Calculated properties

According to PBEsol+D3(BJ), wurtzite CdSe (11-20) (P6_3mc, #186) (8.6 Å film) has a calculated band gap of 1.57 eV. Measurements on bulk CdSe (α, P63mc) find a band gap of 1.74 eV (298 K).
According to HSE06+D3(BJ), Al2AsP (P-4m2) has a calculated band gap of 1.94 eV.